Computed values

DFT (PBEsol) run on Cd3MgCu2O6 in P31m finished: near-Fermi-level density of states (DOS, window half-width ≈ 0.4 eV) = 0.516 states/eV per atom, spin polarisation near the Fermi level = -55.67 %, largest local magnetic moment (spin contribution) = 0.576 μ_B
SCAN run on B2 MnZn in Pm-3m, cubic finished: near-Fermi-level density of states (DOS, window half-width ≈ 0.4 eV) = 0.382 states/eV per atom, largest local magnetic moment (spin contribution) = 3.868 μ_B; vs measured: Mn0.50Zn0.50 (alloy, β1, CsCl type, Pm-3m): ordered moment = 3.4 μB (for Mn, canted, total Mn moment, neutron diffraction)
DFT (PBE) run on Zr2TiTaSi8 in P2 finished: near-Fermi-level density of states (DOS, window half-width ≈ 0.4 eV) = 0.258 states/eV per atom
vdW-DF run on MoRu11 in R32, rhombohedral, uniaxial strain ε = -0.5% along [1-100] finished: near-Fermi-level density of states (DOS, window half-width ≈ 0.4 eV) = 0.920 states/eV per atom